Ba2YTaO6 (barium yttrium tantalate) in Fm-3m, (110)-oriented surface, 9.0 Å thick by DFT (PBE) => VBM depth below vacuum 5.25 eV